Simulation summary

At the ωB97M-V/SMD//B3LYP-D4 with no outer waters level, aqueous [RuF3(OH)(H2O)2]⁻ (octahedral, doublet) shows a lowest Wiberg bond order from Ru to F of 0.36, a highest Wiberg bond order from Ru to F of 0.41, a Wiberg bond order from Ru to hydroxide of 0.60 and a Wiberg bond order from Ru to water of 0.30.